Calculated properties

Formula, Space group, Method, E_f [eV per atom]
Al5Zn2Cu3, Cm, PET-OMAD-S (machine-learned potential), -0.1